Simulation summary

| crystal | case | method | remark | binding energy of occupied level 7 (counted from the highest, with levels of like energy grouped) [eV] | binding energy of occupied level 8 (counted from the highest, with levels of like energy grouped) [eV] | binding energy of occupied level 9 (counted from the highest, with levels of like energy grouped) [eV] | binding energy of occupied level 10 (counted from the highest, with levels of like energy grouped) [eV] | binding energy of occupied level 11 (counted from the highest, with levels of like energy grouped) [eV] | binding energy of occupied level 12 (counted from the highest, with levels of like energy grouped) [eV] |
|---|---|---|---|---|---|---|---|---|---|
| gaseous GaCl2(PH3) | name: dichloro(phosphine)gallium | G0W0@ωB97X-D3(BJ)//ωB97X-D3(BJ) | not checked against measurements | 12.3 | 12.4 | 12.6 | 15.0 | 15.3 | 15.4 |